DFT results

hexagonal close-packed Ti, point defect V_Ti⁰, 36-atom cell, from the pure elements by r2SCAN meta-GGA (remark: doubtful: it includes the strain energy of another functional's geometry) => formation energy E_f 2.40 eV; vs experiment: Ti (P63/mmc): vacancy formation energy 1.27 eV